First-principles data

MoP in P-6m2; r²SCAN+SOC (remark: not checked against measurements); Sharvin conductance per unit area through the (0001) plane 0.739 ×10¹⁵ S/m²; Sharvin conductance per unit area through the (10-10) plane 0.595 ×10¹⁵ S/m²; Sharvin conductance per unit area through the (11-20) plane 0.602 ×10¹⁵ S/m²; Sharvin conductance per unit area through the (10-11) plane 0.685 ×10¹⁵ S/m²; mean ballistic G/A, averaged over all planes 0.659 ×10¹⁵ S/m²
the gas-phase dissociation Ir(C2H4) → Ir + C2H4; PBE0-D3(BJ)//ωB97X-D3(BJ) (remark: not checked against measurements; includes a large, rough spin-orbit shift); bond cleavage energy at 0 K 2.04 eV
GaN in P63mc, Y on Ga's site at the inversion domain boundary of the type IDB* on (10-10), charge 0; DFT (r2SCAN); Bader charge of Y at the site nearest the fault plane 2.00 e; distance between yttrium and its closest atom, for Y on the site nearest the fault plane 2.164 Å; QTAIM charge of Y at a site remote from the fault 2.00 e; nearest-neighbor distance of Y far from the fault 2.174 Å; relaxation volume Ω_rel in the bulk-like region distant from the fault 11.5 Å³
an O vacancy in amorphous In-Ga oxide (In:Ga = 1:2), 180-atom sample no. 4; HSE06 (relaxed in HSE06) + transition-state theory with r²SCAN prefactors (remark: a learned potential made the glass; not checked against measurements; corrected for the glass's own relaxation); base-10 logarithm of the defect diffusivity in cm²/s at 100 °C, Fermi energy at the conduction band edge, with trapping at charge 0 -17.9; base-10 logarithm of the defect diffusivity in cm²/s at 200 °C, Fermi energy at the conduction band edge, with trapping at charge 0 -14.4; base-10 logarithm of the defect diffusivity in cm²/s at 300 °C, Fermi energy at the conduction band edge, with trapping at charge 0 -12.2; base-10 logarithm of the defect diffusivity in cm²/s at 400 °C, Fermi energy at the conduction band edge, with trapping at charge 0 -10.6